Simulation summary

## clean Ru(0001) vs. amorphous SiO2 with 4.1 OH/nm², initial uptake of tetrakis(dimethylamido)titanium after the inhibitor acetylacetone (enol) (100 Pa; a full layer wherever it stays), under 10 Pa of precursor
transition-state theory on r2SCAN+rVV10 (no better than guessing on published processes) results
remark: this method missed its lab check on sticking probabilities; first steps on ideal surfaces, not a film's selectivity; one patch of a glass that a learned potential made; the slab has a lower form; this approach missed its lab check on selectivity; uptake on SiO2 may be too high
base-10 logarithm of the uptake rate on Ru(0001) relative to SiO2 at 150 °C: -5.6
base-10 logarithm of the uptake rate on Ru(0001) relative to SiO2 at 250 °C: -6.6
base-10 logarithm of the uptake rate on Ru(0001) relative to SiO2 at 350 °C: -6.6